DFT results

* GaN, boron–nitrogen complex (B_Ga–Nᵢ), charge +1, spin 1, about Cs symmetry, nucleus: Ga with 4 N at 1.89 to 2.12 Å, 2.12 Å from the atom with the most spin: HSE06 nuclear quadrupole coupling constant (NQCC) of gallium-69 67.8 MHz, asymmetry of the EFG tensor 0.19, N↑ − N↓ in the atom's Voronoi cell 0.017 electrons, p-orbital spin population in the atom's PAW sphere 0.002 electrons, integrated d spin density inside the atomic PAW sphere 0.012 electrons